compound	space group	system	method	remark	average lateral strain [%]
zinc-blende ZnS	F-43m	+1.5% uniaxial strain along [111]	DFT (PBEsol)	doubtful	-0.264